| Compound | Symmetry | System | Method | Remark | Result |
|---|---|---|---|---|---|
| chalcopyrite CdSnAs2 | I-42d | +2% uniaxial strain along [110] | HISS | doubtful: the k-mesh, or the interpolation on it, may be too coarse | E(ε) − E(0) 3.228 meV atom⁻¹; uniaxial normal stress (compression negative) 1.747 GPa |
| Tl2ZrCl4IBr | Cm | +3% biaxial strain in the (001) plane | PET-OMat-S (machine-learned potential) | - | E(ε) − E(0) 1.852 meV atom⁻¹; average of the two in-plane principal stresses (tension taken as positive) 0.271 GPa |
| chalcopyrite silver aluminum disulfide | I4̄2d, #122 | +2% uniaxial strain parallel to [001] | PET-OMAD-S (machine-learned potential) | - | E(ε) − E(0) 0.964 meV atom⁻¹; uniaxial normal stress (compression negative) 0.760 GPa |
| rhombohedral sodium metagallate | R3̄m, #166 | +3% (0001) biaxial strain, out-of-plane dimension fixed | GGA-PBEsol | - | E(ε) − E(0) 19.55 meV atom⁻¹; average of the two in-plane principal stresses (tension taken as positive) 9.806 GPa |